First-principles data

| Compound | Space group | Method | Remark | Formation energy [eV/atom] |
|---|---|---|---|---|
| WPtNi2Ge2 | P4mm | PET-OMat-S (machine-learned potential) | - | -0.08 |
| tetragonal Al1 Au10 Ca2 Ga1 | P4̄m2 | DFT-LDA | doubtful: it includes the strain energy of another functional's geometry | -0.47 |
| rhombohedral Au1 I1 O2 Pb2 | R3̄m | LAK | doubtful: it includes the strain energy of another functional's geometry | -0.97 |
| orthorhombic Cu1 Ir1 N4 | Cmmm | HSE | - | 1.87 |
| tetragonal Al4 C1 N2 Se1 | I4̄2m | RPA@r2SCAN | - | -0.92 |
| tetragonal Cu1 Sc1 Zr1 | P4/nmm | MS-PBEl | doubtful: it includes the strain energy of another functional's geometry | -0.14 |
| Hg2Sn2S3Te | P4mm | GGA-PBEsol | - | -0.24 |
| hexagonal C2 Ga1 S1 Ti4 | P6̄m2 | MACE-MPA-0 (machine-learned potential) | - | -1.03 |